We ran r2SCAN on La$_2$Sc$_2$Sn$_2$O (101) (I4/mmm) (outermost layer half a plane of ScO, subsurface La) and found that its average surface stress (f$_{xx}$ + f$_{yy}$)/2 (positive in tension) is 1.1 N/m.
We ran r2SCAN on MgAl$_2$ (101) (I4$_1$/amd) (outermost layer Al, subsurface Al, Al and Mg) and found that its average surface stress (f$_{xx}$ + f$_{yy}$)/2 (positive in tension) is 1.3 N/m.
We ran r2SCAN on SrAuAl$_2$ (100) (Cmcm) (outermost layer SrAuAl$_2$, subsurface SrAuAl$_2$) and found that its average surface stress (f$_{xx}$ + f$_{yy}$)/2 (positive in tension) is 0.6 N/m.
When CaYAu$_2$Ga$_4$ (100) (Amm2) (outermost layer half a plane of CaAu, subsurface Ga) is calculated with r2SCAN, the average surface stress (f$_{xx}$ + f$_{yy}$)/2 (positive in tension) is 1.1 N/m.
We ran r2SCAN on NiPd$_3$ (100) (P4/mmm) (outermost layer half a plane of Pd, subsurface NiPd) and found that its average surface stress (f$_{xx}$ + f$_{yy}$)/2 (positive in tension) is 1.1 N/m.
When the (20-1) surface plane of heideite (FeTi$_2$S$_4$) (outermost layer S, subsurface Ti) is calculated with r2SCAN, the average surface stress (f$_{xx}$ + f$_{yy}$)/2 (positive in tension) is 0.8 N/m.
When Ta$_4$Fe$_4$Si$_7$ (100) (I4/mmm) (outermost layer 3 Si, subsurface Ta) is calculated with r2SCAN, the average surface stress (f$_{xx}$ + f$_{yy}$)/2 (positive in tension) is 2.1 N/m.
When the (001) surface of Bi4Te5Se (C2/m) (ending in half a plane of Te over Te and Bi) is calculated with r²SCAN+rVV10, the average surface stress (f$_{xx}$ + f$_{yy}$)/2 (positive in tension) is 0.1 N/m.
When CaMnBi$_2$ (001) (P4/nmm) (outermost layer half a plane of Bi, subsurface Ca) is calculated with r²SCAN+rVV10, the average surface stress (f$_{xx}$ + f$_{yy}$)/2 (positive in tension) is 1.1 N/m.
We ran r2SCAN on Ba$_3$Ir(CN)$_3$ (10-10) (P6$_3$/m) (outermost layer N, subsurface Ba) and found that its average surface stress (f$_{xx}$ + f$_{yy}$)/2 (positive in tension) is 0.4 N/m.
We ran r²SCAN+rVV10 on SeS (133) (Fddd) (outermost layer SeS, subsurface SeS and SeS) and found that its average surface stress (f$_{xx}$ + f$_{yy}$)/2 (positive in tension) is 0.1 N/m.
When TiTa$_2$O$_6$ (100) (P4$_2$/mnm) (outermost layer 3 O, subsurface TiTa$_2$) is calculated with r2SCAN, the average surface stress (f$_{xx}$ + f$_{yy}$)/2 (positive in tension) is -0.1 N/m.
We ran r2SCAN on Ba$_2$Si (100) (Pnma) (outermost layer Ba, subsurface Ba and 2 Si) (remark: The ionisation energy lies outside the usual range, so it may be wrong) and found that its average surface stress (f$_{xx}$ + f$_{yy}$)/2 (positive in tension) is 1.2 N/m.
We ran r2SCAN on cubic perovskite BaZrO$_3$ (210) (outermost layer half a plane of BaO, subsurface ZrO$_2$) and found that its average surface stress (f$_{xx}$ + f$_{yy}$)/2 (positive in tension) is 0.9 N/m.
We ran r2SCAN on the (001) surface of V7Al45 (C2/m) (ending in half a plane of Al over Al and Al) and found that its average surface stress (f$_{xx}$ + f$_{yy}$)/2 (positive in tension) is 2.0 N/m.
We ran r2SCAN on RbGd$_2$CuS$_4$ (130) (Cmcm) (outermost layer half a plane of Cu, subsurface Rb) and found that its average surface stress (f$_{xx}$ + f$_{yy}$)/2 (positive in tension) is 0.9 N/m.
We ran r2SCAN on LaY$_2$Ni$_4$Zn$_2$ (010) (C2/m) (outermost layer LaY$_2$Ni$_4$Zn$_2$, subsurface LaY$_2$Ni$_4$Zn$_2$) and found that its average surface stress (f$_{xx}$ + f$_{yy}$)/2 (positive in tension) is 1.4 N/m.
When BaTiO$_3$ (11-20) (P6$_3$/mmc) (outermost layer half a plane of O, subsurface O) is calculated with r2SCAN, the average surface stress (f$_{xx}$ + f$_{yy}$)/2 (positive in tension) is -0.5 N/m.
We ran r2SCAN on TiCrP (10-10) (P-62m) (outermost layer Ti, subsurface P) and found that its average surface stress (f$_{xx}$ + f$_{yy}$)/2 (positive in tension) is -0.5 N/m.
We ran r2SCAN on β-FeP$_4$ (131) (C2/c) (outermost layer P, subsurface P and Fe) and found that its average surface stress (f$_{xx}$ + f$_{yy}$)/2 (positive in tension) is 0.6 N/m.
When Ba$_3$N (21-30) (P6$_3$/mcm) (outermost layer half a plane of N, subsurface Ba) is calculated with r²SCAN+rVV10, the average surface stress (f$_{xx}$ + f$_{yy}$)/2 (positive in tension) is -0.1 N/m.
We ran r²SCAN+rVV10 on ordered Hg$_{0.25}$Zn$_{0.75}$Se (110) (Pmn2$_1$) (outermost layer Se, subsurface Zn and Se) and found that its average surface stress (f$_{xx}$ + f$_{yy}$)/2 (positive in tension) is 0.3 N/m.
When NbOI$_2$ (401) (C2) (outermost layer I, subsurface I, NbO, I and NbO) is calculated with r²SCAN+rVV10, the average surface stress (f$_{xx}$ + f$_{yy}$)/2 (positive in tension) is 0.3 N/m.
We ran r2SCAN on hexagonal close-packed Ni (10-10) (outermost layer Ni, subsurface Ni) and found that its average surface stress (f$_{xx}$ + f$_{yy}$)/2 (positive in tension) is 1.9 N/m.